| compound | symmetry | system | functional | PBE band gap [eV] |
|---|---|---|---|---|
| SrCN2 | I4/mcm | compare: structure | DFT-PBE | 3.03 |